First-principles data

Within r²SCAN+rVV10, Y-doped layered hexagonal Al₀.₆₇Sc₀.₃₃N (8.33% of cation sites, layers held flat) (film constrained in plane to the (0001) net of the wurtzite phase, equibiaxial strain -1%, alloy modeled by one Al₂₈Sc₁₆Y₄N₄₈ SQS) is found to have an effective coordination of N atoms of 3.4 and a mean bond distance of N to its bonded neighbours of 1.912 Å.
Within ωB97X-D3(BJ), gaseous GeMe3Br⁻ (doublet, in loosely held pieces, anion of: bromotrimethylgermane) (remark: the ion is at best metastable) is found to have a zero-point vibrational energy of 2.990 eV.
A surface Al atom (bonded to O and 3 N; 1.8 Å below the surface's top heavy atom; one of 12 alike) of AlN(0001), with OH on three in four of the top Al atoms and H2O on the rest was studied in PBEsol ΔSCF on r²SCAN+rVV10 geometries (remark: its lab check passed, but had no case like this; the slab has an unscreened polarization field; the surface is metastable, as it has a lower form; the slab's own field lowers the top's lines by roughly 0.55 eV against the substrate's), where its Al 2p3/2 core-level shift with respect to the substrate line equals -0.21 eV.
wurtzite-type Al₀.₆₇Sc₀.₃₃N containing O at 12.5% of anion sites and charge-balancing cation vacancies at 4.17% of cation sites (cell and ions relaxed to zero stress, single Al₃₀Sc₁₆N₄₂O₆ SQS cell) was studied in hybrid DFT (HSE06) (remark: this method missed its lab check), where its calculated bandgap (counting any defect levels) equals 4.52 eV.